crystal	symmetry	case	functional	result	experiment
pyrite-type SiN2	-	Cd-for-Si substitution, 1 of 16 replaced	LDA	calculated widest band gap in the vicinity of the Fermi level 4.007 eV; calculated occupied-unoccupied gap 0.000 eV	-
monoclinic YNbO4	-	Sc-for-Nb substitution, 1 of 4 replaced	vdW-DF-cx	calculated widest band gap in the vicinity of the Fermi level 3.293 eV; calculated occupied-unoccupied gap 0.079 eV	undoped YNbO4 (C2/c): optical gap 4.4 eV (luminescence excitation spectrum)
Cd3S2Se	Immm	neutral H interstitial, 30-atom cell	HSE06	calculated widest band gap in the vicinity of the Fermi level 0.645 eV; calculated occupied-unoccupied gap 0.000 eV	-
Mn2SCl2	C2/m	-	HSE06	calculated widest band gap in the vicinity of the Fermi level 3.822 eV; calculated occupied-unoccupied gap 3.822 eV; maximum site-projected spin moment 4.541 μB	-
Ge5Si	R32, no. 155	C-for-Si substitution, 1 of 8 replaced	HISS+SOC	calculated widest band gap in the vicinity of the Fermi level 0.718 eV; calculated occupied-unoccupied gap 0.718 eV	-
chalcopyrite ZnGeP2	I-42d	-	HSE06	calculated widest band gap in the vicinity of the Fermi level 1.927 eV; calculated occupied-unoccupied gap 1.927 eV	band gap 2.2 eV (chalcopyrite, 298 K)
Al7NAs6	R3	neutral As interstitial, 42-atom cell	revM06	calculated widest band gap in the vicinity of the Fermi level 1.713 eV; calculated occupied-unoccupied gap 1.713 eV; cell spin magnetic moment 1 μB; maximum site-projected spin moment 0.147 μB	-
CaOF	C2/m, no. 12	-	r²SCAN	calculated widest band gap in the vicinity of the Fermi level 4.231 eV; calculated occupied-unoccupied gap 4.231 eV	-